Q: What does DFT-PBEsol give for Sr3Ca3Sn2O [P3m1] (1 + 1 superlattice)?
A: The formation energy per atom is -1.1 eV per atom.

As measured, SrO (Fm-3m) has a shear modulus of 59 GPa (rocksalt), a Young's modulus of 142.3 GPa (300 K, Hill average of single-crystal elastic constants), a C11 of 172.6 GPa (single crystal, 200 K), a C12 of 42 GPa (single crystal, 200 K) and a C44 of 59.5 GPa (single crystal, 200 K).
Task: estimate the AM05 result for rock-salt SrO [Fm-3m].
Answer: harmonic mean of the directional hole effective masses 0.836 m_0, isotropic shear modulus μ (Hill approximation) 62.18 GPa, modulus of elasticity (Hill average) 152.4 GPa, single-crystal elastic constant C11 182.9 GPa, single-crystal elastic constant C12 47.37 GPa and single-crystal elastic constant C44 58.72 GPa

Task: estimate the SevenNet-0 (machine-learned potential) result for In₄RhCo [No. 47] (SL with (m, n) = (1, 1)).
Answer: bulk modulus B 92 GPa

Q: What does SevenNet-l3i5 (machine-learned potential) give for Ni₃Fe₃C₂ [No. 150] (SL with (m, n) = (1, 1))?
A: The isotropic shear modulus μ (Hill approximation) is 61.26 GPa, the modulus of elasticity (Hill average) is 167.0 GPa, the highest phonon frequency at q = 0 for the cell used in the calculation is 608.4 1/cm, the Poisson's ratio ν_H in the Hill approximation is 0.363, the longitudinal sound speed in the polycrystalline material is 6.134 km s⁻¹ and the S-wave velocity of the polycrystalline material is 2.845 km s⁻¹.

Task: estimate the DFT-r2SCAN result for CrInFBrCl [No. 47] (SL with (m, n) = (3, 3)).
Answer: volume per atom 22 Å3/atom

Task: estimate the Stillinger-Weber (force field) result for ordered Cd₀.₅Hg₀.₅Te [No. 156] (SL with (m, n) = (3, 3)).
Answer: isotropic shear modulus μ (Hill approximation) 17.02 GPa, modulus of elasticity (Hill average) 45.03 GPa, Poisson's ratio ν_H in the Hill approximation 0.323, longitudinal sound speed in the polycrystalline material 3.057 km s⁻¹, S-wave velocity of the polycrystalline material 1.562 km s⁻¹ and Debye characteristic temperature from elastic data 161.1 K

Q: What does PET-OMat-S (machine-learned potential) give for AuNi₂Y₂ [No. 65]?
A: The volume per atom is 19 Å3/atom.

Task: estimate the TM result for CuNi₃ [No. 12] (remark: doubtful: it includes the strain energy of another functional's geometry).
Answer: formation energy per atom 0.0 eV per atom

Q: What does DFT-r2SCAN give for RhIr₂Co₂ [No. 83] (SL with (m, n) = (1, 1))?
A: The volume per atom is 13 Å3/atom.

Task: estimate the DFT-r2SCAN result for Rb2SrCaAsP [Pm] (2 + 2 superlattice).
Answer: ρ 3.082 g/cm³, mean nearest-neighbor separation 3.131 Å, unit-cell parameter a 7.886 Å, lattice parameter b 5.257 Å, c lattice constant 10.51 Å and conventional unit-cell parameter β 90.11 deg

Task: estimate the DFT-PBEsol result for FeCu₃Se₂S₂ [No. 35] (SL with (m, n) = (1, 1)).
Answer: bulk modulus B 40 GPa

Q: What does revTPSS give for GaPtMg [No. 194]?
A: The near-Fermi-level density of states (DOS, window half-width ≈ 0.4 eV) is 0.302 states/eV per atom.

Q: What does MS-PBEl give for Ti₃Si [No. 59]?
A: The reflectance at 589 nm is 55.00 %, the RI at 589 nm is 3.415, the optical extinction coefficient at a wavelength of 589 nm is 3.296, the RI at 193 nm is 1.809 and the optical extinction coefficient at a wavelength of 193 nm is 2.253.

Task: estimate the DFT-PBEsol result for AuLaO₂ [No. 13].
Answer: formation energy per atom -2.2 eV per atom

Task: estimate the r2SCAN+SOC result for dititanium carbide [No. 164] (remark: doubtful: it includes the strain energy of another functional's geometry).
Answer: formation energy per atom -0.7 eV per atom

Q: What does DFT-PBEsol give for AuCeSi [No. 186]?
A: The volume per atom is 21 Å3/atom.

Task: estimate the PET-OMat-S (machine-learned potential) result for LaYNi2Au [Amm2] (1 + 1 superlattice).
Answer: volume per atom 21 Å3/atom

Task: estimate the MACE-MPA-0 (machine-learned potential) result for ordered Ba₀.₅Sr₀.₅MgCoGa₂ [No. 123] (SL with (m, n) = (1, 1)).
Answer: volume per atom 22 Å3/atom

Task: estimate the DFT (LDA) result for Ba3STeSe [P2/c] (2 + 2 superlattice) (remark: doubtful: it includes the strain energy of another functional's geometry).
Answer: formation energy per atom -2.0 eV per atom

Task: estimate the DFT-HSE06 result for CoFeSc₄ [No. 97].
Answer: volume per atom 18 Å3/atom

Task: estimate the DFT-PBEsol result for Ag₂CsBrCl₂ [No. 63].
Answer: harmonic mean of the directional hole effective masses 1.414 m_0

Q: What does WC give for NbMoB4 [P6/mmm] (2 + 2 superlattice)?
A: The near-Fermi-level density of states (DOS, window half-width ≈ 0.4 eV) is 0.429 states/eV per atom.

Q: What does rVV10 give for NbSeSH [R3m] (1 + 1 superlattice)?
A: The formation energy per atom is -0.8 eV per atom.

Task: estimate the DFT-r2SCAN result for Sr2Au [Fm-3m].
Answer: volume per atom 37 Å3/atom